First-principles data

1. orthorhombic Cu2GeSe3 [Imm2]: r²SCAN (remark: without LO-TO splitting) top optical phonon 270 cm⁻¹
2. La4 O1 [#221], -0.8% isotropic strain within the (110) plane: PET-OMat-S (machine-learned potential) (remark: without LO-TO splitting) top optical phonon 264 cm⁻¹
3. Se3 Si1 Tl2 [#2], -0.8% isotropic strain within the (001) plane: r²SCAN (remark: without LO-TO splitting) top optical phonon 456 cm⁻¹
4. Cu2CdSiSe4 [Pmn21], +2% uniaxial strain along [100], other dimensions held: HSE06 (remark: without LO-TO splitting) top optical phonon 420 cm⁻¹